First-principles data

When LiGdMo2O8 (space group P2/c) is calculated with r²SCAN+U (remark: the magnetic order is undecided), the net magnetization is 0.00 μB per atom.